Computed values

Within r2SCAN+rVV10, a free-standing ZrO₂ slab (parent phase: tetragonal P42/nmc, orientation: (101), cation layers: 6) (indexed on a 3.6 × 3.6 × 5.2 Å cell, bare, doped with 1 Hf for Zr per 45 Å² cell, dopants in the outermost cation layer) (remark: not checked against measurements) is found to have an average ECN of Hf of 6.0, a mean Hf–ligand bond length of 2.143 Å, a mean Hf Bader charge of 2.64 e and a mean Δ(bond vector) far from dopants of 0.01 Å.